Simulation summary

With DFT-r2SCAN, we obtain for the 13 O atoms (those within 4 Å of the defect) at an O vacancy holding one H (charge -1; as H on metal; the missing O was bonded to 3 In and 1 Ga; nearest metals Ga at 2.0 Å, In at 2.2 Å, In at 2.3 Å, In at 2.7 Å and In at 3.0 Å) in amorphous InGaZnO4 of low density (5.53 g/cm³) (remark: not checked against measurements; a learned potential made the glass; metals trap two of the electrons, and in HSE06 such forms are almost never as stable as charge +1; without the cell's charged background, about 0.2 eV higher per unit of positive charge) an average O 1s XPS binding-energy shift (initial-state approximation, referenced to the same atoms without the defect) of 0.07 eV.